Computed values

[r²SCAN] spinel MgSc2Se4 (space group Fd-3m): energy of formation = -1.83 eV per atom
[r²SCAN+rVV10] tetragonal CaZn2Ge2 (space group I4/mmm): energy of formation = -0.38 eV per atom
[r²SCAN+rVV10] stibioclaudetite (SbAsO3): energy of formation = -1.39 eV per atom
[r²SCAN+rVV10] monoclinic GaAlSnTe (space group Cc): energy of formation = -0.15 eV per atom